According to WC, Sr2Mg2SiGe [P4mm] has a formation energy of -0.51 eV per atom.